{"formula": "MgHfPt14", "sg": "P4/mmm", "case": "neutral Pt vacancy (site 1 of 5), 32-atom cell, from the pure elements", "xc": "PBEsol", "energy of formation [eV]": 0.9}